{"formula": "Lu4RhI5", "sg": "C2/m", "xc": "r²SCAN+rVV10", "density [g cm⁻³]": 7.43, "energy above the convex hull of competing phases [meV per atom]": 27, "E_coh per atom [eV/atom]": 4.36, "density of states at the Fermi level [per eV per atom]": 0.17}
{"formula": "In₁₀Pb₃Te₃", "sg": "P4/mmm", "xc": "r²SCAN+rVV10", "density [g cm⁻³]": 7.64, "E_coh per atom [eV/atom]": 2.85, "density of states at the Fermi level [per eV per atom]": 0.34}
{"formula": "Pt7Al", "sg": "P4/mmm", "xc": "r2SCAN", "density [g cm⁻³]": 19.24, "energy above the convex hull of competing phases [meV per atom]": 27, "E_coh per atom [eV/atom]": 5.77, "density of states at the Fermi level [per eV per atom]": 1.03}
{"formula": "Ta₂BS₂", "sg": "P3̄m1", "xc": "r²SCAN+rVV10", "total solar absorptance of a smooth, flat surface [%]": 56, "plasmonic quality factor −ε1/ε2 at 633 nm": 0.00, "reflectivity R(λ = 633 nm) [%]": 23}